Simulation summary

Crystal	Symmetry	Case	Theory	Specific surface energy [J/m²]
WGeSi(110)	#107	11.5 Å slab	PET-OMat-S (machine-learned potential)	1.70